DFT results

[DFT-r2SCAN] HfW2CN2 (space group P3m1): volume = 10.8 Å^3/atom
[DFT-PBE] orthorhombic CrZn2Te3 (space group Imm2), under 1.5 GPa pressure: lattice constant a = 4.275 Å, lattice constant b = 13.05 Å, unit-cell edge length c = 6.218 Å, volumetric mass density = 5.414 g/cm3, mean nearest-neighbor separation = 2.650 Å, distance from tellurium to the closest atom in its first coordination shell = 2.644 Å